First-principles data

Na4Cu3FeO8 (R-3m) | r2SCAN+U | electron density of states mass: 6.3 m_e | effective density of conduction states at 300 K: 4e+20 per cm³ | distance to the next conduction band of its spin: 0.00 eV | hole mass: 3.4 m_e | hole density of states mass: 6.8 m_e | effective density of valence states at 300 K: 4.4e+20 per cm³
RbAgTiBr6 (P312) | r2SCAN+rVV10 | electron density of states mass: 3.9 m_e | effective density of conduction states at 300 K: 2e+20 per cm³ | distance to the next conduction band: 0.10 eV | hole mass: 6.4 m_e | hole density of states mass: 8.2 m_e | effective density of valence states at 300 K: 5.9e+20 per cm³
C12H16F4O4 (P-1) | r2SCAN+rVV10 | electron density of states mass: 7.0 m_e | effective density of conduction states at 300 K: 4.7e+20 per cm³ | distance to the next conduction band: 0.14 eV | hole mass: 32 m_e | hole density of states mass: 16 m_e | effective density of valence states at 300 K: 1.6e+21 per cm³
Rb3Th2NpN6 (C2/m) | DFT (r2SCAN) | electron density of states mass: 28 m_e | effective density of conduction states at 300 K: 3.8e+21 per cm³ | distance to the next conduction band: 0.44 eV | hole mass: 1.5 m_e | hole density of states mass: 3.3 m_e | effective density of valence states at 300 K: 1.5e+20 per cm³
Co4(C2O4)(PO4)2·2H2O (P2_1/c) | r2SCAN+U+rVV10 | electron density of states mass: 9.7 m_e | effective density of conduction states at 300 K: 7.6e+20 per cm³ | distance to the next conduction band of its spin: 0.00 eV | hole mass: 11 m_e | hole density of states mass: 9.8 m_e | effective density of valence states at 300 K: 7.7e+20 per cm³
Cs2Fe(SO4)2·6H2O (P2_1/c) | r2SCAN+U | electron density of states mass: 12 m_e | effective density of conduction states at 300 K: 1.1e+21 per cm³ | distance to the next conduction band of its spin: 0.00 eV | distance to the conduction bottom of the other spin: 0.09 eV | hole density of states mass: 21 m_e | effective density of valence states at 300 K: 2.5e+21 per cm³
K2NaLaF6 (P2_1/c) | DFT (r2SCAN) | electron density of states mass: 0.58 m_e | effective density of conduction states at 300 K: 1.1e+19 per cm³ | distance to the next conduction band: 0.20 eV | hole mass: 16 m_e | hole density of states mass: 18 m_e | effective density of valence states at 300 K: 1.9e+21 per cm³
K3Sb (potassium antimonide) (P6_3/mmc) | r2SCAN+rVV10 | electron density of states mass: 0.18 m_e | effective density of conduction states at 300 K: 1.8e+18 per cm³ | distance to the next conduction band: 1.94 eV | hole mass: 4.2 m_e | hole density of states mass: 25 m_e | effective density of valence states at 300 K: 3.1e+21 per cm³
Tl2HgTcCl8 (P-1) | r2SCAN+rVV10 | electron density of states mass: 9.0 m_e | effective density of conduction states at 300 K: 6.8e+20 per cm³ | distance to the next conduction band of its spin: 0.00 eV | hole mass: 3.8 m_e | hole density of states mass: 5.8 m_e | effective density of valence states at 300 K: 3.5e+20 per cm³
BaTaO2N (P4mm) | DFT (r2SCAN) | electron density of states mass: 0.88 m_e | effective density of conduction states at 300 K: 2.1e+19 per cm³ | distance to the next conduction band: 1.38 eV | hole mass: 0.98 m_e | hole density of states mass: 6.0 m_e | effective density of valence states at 300 K: 3.7e+20 per cm³
huntite-type yttrium iron borate (R32) | r2SCAN+U | electron density of states mass: 20 m_e | effective density of conduction states at 300 K: 2.3e+21 per cm³ | distance to the next conduction band of its spin: 0.00 eV | hole mass: 3.6 m_e | hole density of states mass: 3.6 m_e | effective density of valence states at 300 K: 1.7e+20 per cm³
BaMg2As2 (I4/mmm) | r2SCAN+rVV10 | electron density of states mass: 0.31 m_e | effective density of conduction states at 300 K: 4.4e+18 per cm³ | distance to the next conduction band: 0.10 eV | hole mass: 0.54 m_e | hole density of states mass: 1.6 m_e | effective density of valence states at 300 K: 5.1e+19 per cm³